| compound | case | method | remark | result |
|---|---|---|---|---|
| BH2OC(CF3)(CHC(CF3)(O))(ads) → BHOC(CF3)(CHC(CF3)(O))(ads) + H(ads) on Ir(111) | - | harmonic transition-state theory on rev-vdW-DF2 | this method missed its lab check on barriers; a bond is so stretched that an adsorbate may be little more than its pieces; a lower, chelated state may have been missed; the path may not begin at the reactant's pose; no saddle was found on the path | decadic logarithm of the forward rate coefficient in s⁻¹ at 200 °C 12.9; decadic logarithm of the forward rate coefficient in s⁻¹ at 300 °C 13.0; decadic logarithm of the forward rate coefficient in s⁻¹ at 400 °C 13.1 |
| the reaction MoOF4* + Al* → MoOF3* + AlF* on Mo(110) precovered with 14.3 Al per nm² | 1.12 nm² cell | harmonic transition-state theory on rev-vdW-DF2 | this method missed its lab check on clean surfaces' barriers; an adsorbed state may be short-lived; it may split as it lands; the saddle has no imaginary mode on a rigid slab; may be too fast, as any rise to the separated fragments isn't counted | 200 °C forward rate constant per site at unit coverages, log10(k/s⁻¹) 7.1; 300 °C forward rate constant per site at unit coverages, log10(k/s⁻¹) 8.1; 400 °C forward rate constant per site at unit coverages, log10(k/s⁻¹) 8.8 |
| dissociation of adsorbed CH3C(C)C(C)CH2 into adsorbed CH2C(C)C(C)CH2 and H on the Al/Ru-terminated RuAl(110) surface | - | harmonic transition-state theory on r2SCAN+rVV10//rev-vdW-DF2 | the same calculation in rev-vdW-DF2 missed its lab check on barriers; the slab's lower magnetic state isn't used | decadic logarithm of the forward rate coefficient in s⁻¹ at 200 °C 7.4; decadic logarithm of the forward rate coefficient in s⁻¹ at 300 °C 8.3; decadic logarithm of the forward rate coefficient in s⁻¹ at 400 °C 8.9; log10 of the site-normalized backward rate constant in s⁻¹ at unit coverages, 300 °C 5.1 |
| decomposition of surface-bound CH3CH2I to surface-bound CH3CHI and H on Rh(111) with 6.0 coadsorbed Cl atoms per nm² | 1.01 nm² surface supercell | harmonic transition-state theory on r2SCAN+rVV10//rev-vdW-DF2 | the same calculation in rev-vdW-DF2 missed its lab check on clean surfaces' barriers; the slab's lower magnetic state isn't used | decadic logarithm of the forward rate coefficient in s⁻¹ at 200 °C 3.4; decadic logarithm of the forward rate coefficient in s⁻¹ at 300 °C 5.0; decadic logarithm of the forward rate coefficient in s⁻¹ at 400 °C 6.1; log10 of the site-normalized backward rate constant in s⁻¹ at unit coverages, 300 °C 7.2 |
| reaction Mo((CH3)3CN)2(N(CH3)2)2* → Mo((CH3)3CN)2(N(CH3)2)* + N(CH3)2* on Mo/Si-terminated tetragonal MoSi2(110) | - | harmonic transition-state theory on optB88-vdW//rev-vdW-DF2 | the same calculation in rev-vdW-DF2 missed its lab check on barriers; only an estimate, as no saddle converged | decadic logarithm of the forward rate coefficient in s⁻¹ at 200 °C 7.9; decadic logarithm of the forward rate coefficient in s⁻¹ at 300 °C 9.0; decadic logarithm of the forward rate coefficient in s⁻¹ at 400 °C 9.7; log10 of the site-normalized backward rate constant in s⁻¹ at unit coverages, 300 °C -1.9; log10 of the reactive uptake coefficient per gas-surface collision at T = 300 °C 0.0 |
| reaction RuCl2(CO)3* + H* → RuCl(CO)3* + HCl* on Ru(0001) precovered with 9.8 H per nm² | 1.02 nm² surface supercell | harmonic transition-state theory on r2SCAN+rVV10//rev-vdW-DF2 | the same calculation in rev-vdW-DF2 missed its lab check on clean surfaces' barriers; the barrier may be too high, as the path starts above the reactants' lowest state; the barrier may be too low, as DFT didn't follow the whole path; DFT didn't follow the whole path; may be too fast, as any rise to the separated fragments isn't counted | 200 °C forward rate constant per site at unit coverages, log10(k/s⁻¹) -3.9; 300 °C forward rate constant per site at unit coverages, log10(k/s⁻¹) -0.9; 400 °C forward rate constant per site at unit coverages, log10(k/s⁻¹) 1.2 |